Simulation summary

Formula & Case & Theory & Remark & eQV_zz/h at the ⁵³Cr nucleus [MHz] \\
\hline
diamond cubic Si & gold-chromium pair (Au_Si–Cr_i), charge -1, spin 2, about Cs symmetry, nucleus: Cr with 9 Si at 2.48 to 2.80 Å and 1 Au at 2.59 Å, part of the defect and with the most spin & DD-PBE0 on HSE06 geometries & not checked against measurements; sensitive to the k-mesh; rough, as it's sensitive to the k-mesh; the sign means little, as η is near 1 & -7.09 \\